DFT results

- AgSn₂Bi (0 0 1) [P2₁/m], d_slab = 11.1 Å: GGA-PBEsol average nearest-neighbor distance 2.939 Å, film thickness (nucleus to nucleus) 9.161 Å, minimum nearest-neighbour distance 2.884 Å
- InGa2As2Sb [Cm], (010) surface, 4.2 Å film: HSE06 average nearest-neighbor distance 2.481 Å, film thickness (nucleus to nucleus) 3.064 Å, minimum nearest-neighbour distance 2.402 Å
- InSbSTe₂ [Pm], two-dimensional structure, 1 monolayer: HSE06+D3 average nearest-neighbor distance 2.726 Å, vertical height h between the lowest and highest atoms 7.090 Å, unit-cell parameter a 4.202 Å, b-axis length 7.043 Å
- MgGaNO (1 0 0) [Pca2₁], d_slab = 8.4 Å: HSE06 average nearest-neighbor distance 1.881 Å, film thickness (nucleus to nucleus) 6.658 Å, minimum nearest-neighbour distance 1.790 Å
- SrPd₂Al (0 1 0) [Pmmn], d_slab = 10.3 Å: r²SCAN average nearest-neighbor distance 2.705 Å, film thickness (nucleus to nucleus) 9.486 Å, minimum nearest-neighbour distance 2.513 Å
- BaMg₂Zn₂Ge₂ (112̄0) [R3̄m], d_slab = 8.9 Å: r²SCAN average nearest-neighbor distance 2.749 Å, film thickness (nucleus to nucleus) 7.466 Å, minimum nearest-neighbour distance 2.530 Å
- NpAsS [P4/nmm], (100) surface, 5.7 Å film: GGA-PBEsol average nearest-neighbor distance 2.664 Å, film thickness (nucleus to nucleus) 3.833 Å, minimum nearest-neighbour distance 2.629 Å
- Ti3Ir2Pd [P4/mmm], (101) surface, 11.1 Å film: r²SCAN average nearest-neighbor distance 2.590 Å, film thickness (nucleus to nucleus) 9.887 Å, minimum nearest-neighbour distance 2.489 Å
- Ca₃Zn₂Ge₄ (0 1 0) [C2/m], d_slab = 6.3 Å: r²SCAN average nearest-neighbor distance 2.680 Å, film thickness (nucleus to nucleus) 5.033 Å, minimum nearest-neighbour distance 2.470 Å
- Hf2Ni2Ga, (101) film, about 12 Å thick (on the ordered crystal's own axes), with Co for the outermost Ni: GGA-PBEsol average nearest-neighbor distance 2.497 Å, vertical height h between the lowest and highest atoms 10.97 Å, distance from a substituent to the closest unsubstituted atom of the slab 2.404 Å
- MoIr₈, (100) thin film, film thickness ~8 Å, {110}-oriented with respect to the parent cubic axes, Pt in place of the outermost Ir: GGA-PBEsol average nearest-neighbor distance 2.647 Å, vertical height h between the lowest and highest atoms 6.708 Å, distance from a substituent to the closest unsubstituted atom of the slab 2.628 Å
- MgCd₂Te₃ (0 1 0) [Cc], d_slab = 13.7 Å: HSE06 average nearest-neighbor distance 2.780 Å, film thickness (nucleus to nucleus) 11.99 Å, minimum nearest-neighbour distance 2.738 Å
- CoZnSn [Ama2], (100) surface, 10.3 Å film: r²SCAN average nearest-neighbor distance 2.460 Å, film thickness (nucleus to nucleus) 8.704 Å, minimum nearest-neighbour distance 2.421 Å
- V₂NiCu (1 1 0) [P4/mmm], d_slab = 3.5 Å: r²SCAN average nearest-neighbor distance 2.376 Å, film thickness (nucleus to nucleus) 1.618 Å, minimum nearest-neighbour distance 2.338 Å
- VW₂GeSi₅ (1 0 0) [Fmm2], d_slab = 9.0 Å: GGA-PBEsol average nearest-neighbor distance 2.527 Å, film thickness (nucleus to nucleus) 7.076 Å, minimum nearest-neighbour distance 2.485 Å
- Sc₆Sn₂O (0001) [P3̄m1], d_slab = 20.4 Å: r²SCAN average nearest-neighbor distance 2.426 Å, film thickness (nucleus to nucleus) 18.16 Å, minimum nearest-neighbour distance 2.208 Å